monoclinic ZrO2 (space group P21/c, no. 14), Os_Zr defect, defect charge -1, electron spin 1/2, point symmetry ~C1
functional: HSE06 hybrid DFT
combined contribution of all oxygen atoms to the net spin magnetisation: 0.17 electrons
combined contribution of all osmium atoms to the net spin magnetisation: 0.82 electrons
combined contribution of all zirconium atoms to the net spin magnetisation: 0.01 electrons

tetragonal SrTiO3 (space group I4/mcm, no. 140), vanadium-for-Ti substitution, defect charge 0, electron spin 1/2, point symmetry ~C1
functional: HSE06 hybrid DFT
remark: some of the distortion may be the host's own
combined contribution of all oxygen atoms to the net spin magnetisation: 0.03 electrons
combined contribution of all strontium atoms to the net spin magnetisation: 0.00 electrons
combined contribution of all titanium atoms to the net spin magnetisation: 0.03 electrons
combined contribution of all vanadium atoms to the net spin magnetisation: 0.94 electrons